formula & case & theory & closest bonding distance of adsorbate Al to surface Cu [Å] & closest bonding distance of adsorbate H to surface Cu [Å] & largest-magnitude change in Al-H bond length on adsorption (signed) [Å] & largest-magnitude change in Al-C bond length on adsorption (signed) [Å] \\
\hline
AlHMe2 adsorbed on bare Cu(111) & coverage 1.14 per nm², intact & r²SCAN+rVV10 & 2.49 & 1.59 & 0.250 & 0.022 \\